Simulation summary

compound; functional; remark; energy difference between substitutional Mg and the most stable state of Mg there [eV]; energy of the Mg–vacancy complex on Ir sites above the most stable Mg configuration there [eV]
magnesium volume diffusion in crystalline fcc iridium; r2SCAN; this method missed its lab check; 0.00; 1.59